| crystal | symmetry | system | theory | result |
|---|---|---|---|---|
| Ti₂GaAl | Pmmm | (1 1 0) face, 11.6 Å thin film | DFT-PBE | mean distance to the nearest neighbour 2.778 Å; distance between the film's outermost nuclei 9.471 Å; shortest distance between two atoms 2.756 Å |
| 2H-AlN | - | (10-10) face, 8.1 Å thin film | DFT-PBEsol | mean distance to the nearest neighbour 1.824 Å; distance between the film's outermost nuclei 6.205 Å; shortest distance between two atoms 1.770 Å |
| HfPtS₂Te₂ | Pm | 2D form, 2-layer slab | rev-vdW-DF2 | mean distance to the nearest neighbour 2.544 Å; height between the outermost atoms 9.735 Å; mean spacing of the layers 6.265 Å |
| beta-GaSe | P6₃/mmc | 2D form, 4-layer slab | PBE+D3(BJ) | mean distance to the nearest neighbour 2.467 Å; height between the outermost atoms 28.78 Å; mean spacing of the layers 7.983 Å |
| Heusler LuCu₂In | Fm-3m | (1 1 0) face, 9.1 Å thin film | DFT-PBEsol | mean distance to the nearest neighbour 2.747 Å; distance between the film's outermost nuclei 7.198 Å; shortest distance between two atoms 2.726 Å |
| HgSnCO | R3m | (11-20) face, 3.6 Å thin film | DFT-PBE | mean distance to the nearest neighbour 2.095 Å; distance between the film's outermost nuclei 2.558 Å; shortest distance between two atoms 2.070 Å |
| GaAl₂Sb₃ | P3m1 | (11-20) face, 8.8 Å thin film | DFT-PBE | mean distance to the nearest neighbour 2.682 Å; distance between the film's outermost nuclei 7.213 Å; shortest distance between two atoms 2.669 Å |
| L10 FeNi | P4/mmm | (110) surface, 5.2 Å film | DFT-PBEsol | mean distance to the nearest neighbour 2.448 Å; distance between the film's outermost nuclei 3.482 Å; shortest distance between two atoms 2.434 Å |
| Ta2NiS5 | Cmcm | sheet, 2 layers | PBE+D3(BJ) | mean distance to the nearest neighbour 2.343 Å; height between the outermost atoms 10.18 Å; mean spacing of the layers 6.040 Å |
| MgAl₅ | C2/m | (0 1 0) face, 4.4 Å thin film | DFT-PBEsol | mean distance to the nearest neighbour 2.812 Å; distance between the film's outermost nuclei 3.218 Å; shortest distance between two atoms 2.768 Å |
| TaNbSe₃ | P2₁/m | (0 1 0) face, 6.9 Å thin film | DFT-PBE | mean distance to the nearest neighbour 2.503 Å; distance between the film's outermost nuclei 6.134 Å; shortest distance between two atoms 2.423 Å |
| CoCuSi₂ | Pmn2₁ | (1 0 0) face, 10.2 Å thin film | DFT-PBEsol | mean distance to the nearest neighbour 2.254 Å; distance between the film's outermost nuclei 8.497 Å; shortest distance between two atoms 2.190 Å |
| SnGeO4 | Cmmm | (010) surface, 6.6 Å film | DFT-PBE | mean distance to the nearest neighbour 1.945 Å; distance between the film's outermost nuclei 6.097 Å; shortest distance between two atoms 1.855 Å |
| Ti₂HfCN₂ | Imm2 | (0 1 0) face, 6.5 Å thin film | DFT-PBEsol | mean distance to the nearest neighbour 2.099 Å; distance between the film's outermost nuclei 4.429 Å; shortest distance between two atoms 2.032 Å |
| WMoS₄ | Pm | 2D form, 2-layer slab | PBE+D3(BJ) | mean distance to the nearest neighbour 2.403 Å; height between the outermost atoms 9.186 Å; mean spacing of the layers 6.045 Å |
| HfZrSe₄ | I-4m2 | (1 0 0) face, 5.3 Å thin film | DFT-PBEsol | mean distance to the nearest neighbour 2.528 Å; distance between the film's outermost nuclei 3.378 Å; shortest distance between two atoms 2.471 Å |